DFT results

- Sc3TiIr4(110) surface (space group No. 123), 4.4 Å film: DFT (PBEsol) density of states within about 0.2 eV of the Fermi level 0.597 states/eV per atom
- RhCo4Al5 (space group No. 123), Ir substitutional on Rh, 1 in 4: PET-OMat-S (machine-learned potential) substitution energy 0.21 eV